formula, space group, theory, result
CuPt-type In0.5Ga0.5As, -, MACE-MPA-0 (machine-learned potential), polycrystalline shear modulus in the Voigt-Reuss-Hill approximation 22.91 GPa; Young's modulus (Voigt–Reuss–Hill average) 60.10 GPa; energy relative to the Cm phase 12.90 meV/atom; Voigt-Reuss-Hill Poisson ratio ν_VRH 0.312; HV (empirical estimate) 3.459 GPa; longitudinal sound velocity vl (polycrystalline) 4.023 km/s
Ga3InSe3S, "P3m1, #156", PET-OMat-S+D3(BJ) (machine-learned potential), polycrystalline shear modulus in the Voigt-Reuss-Hill approximation 19.42 GPa; Young's modulus (Voigt–Reuss–Hill average) 48.36 GPa; second-order elastic constant C11 85.61 GPa; second-order elastic constant C12 24.51 GPa; second-order elastic constant C13 10.78 GPa; second-order elastic constant C33 42.51 GPa
GeSSe, I212121, MACE-MPA-0 (machine-learned potential), polycrystalline shear modulus in the Voigt-Reuss-Hill approximation 12.93 GPa; Young's modulus (Voigt–Reuss–Hill average) 32.17 GPa; Voigt-Reuss-Hill Poisson ratio ν_VRH 0.244; longitudinal sound velocity vl (polycrystalline) 3.180 km/s; vt (polycrystal) 1.851 km/s; ΘD (elastic) 203.9 K
yttrium silver copper chloride (Y2AgCuCl8), "P-4, #81", SevenNet-l3i5 (machine-learned potential), polycrystalline shear modulus in the Voigt-Reuss-Hill approximation 5.60 GPa; Young's modulus (Voigt–Reuss–Hill average) 13.93 GPa; second-order elastic constant C11 24.31 GPa; second-order elastic constant C12 6.73 GPa; second-order elastic constant C13 5.46 GPa; second-order elastic constant C33 8.45 GPa